Simulation summary

1. rock-salt BaO with 4 Ca for Ba in 16 formula units, one quasi-random cell, stress-free, space group P1, pseudocubic axes a ≤ b ≤ c: DFT-LDA (remark: not checked against measurements; includes local shifts around the defects) average Ba polar off-centering along a 0.038 angstrom, mean Ba polar displacement ⟨u_b⟩ 0.048 angstrom, average Ba polar off-centering along c 0.165 angstrom